## Ni/Cu(100) (single adatom, 3% biaxial compression)
r2SCAN+rVV10 results
d_min(adatom–Cu) at the saddle point of the lowest-energy hopping path: 2.28 Å
hTS of the easiest hop (zero at the clean surface's outermost atom): 1.84 Å
Bader charge in the transition state (TS) of the easiest hop: 0.08 e
unsigned Hirshfeld spin moment of the adatom in the transition state for the easiest hop: 1.10 μ_B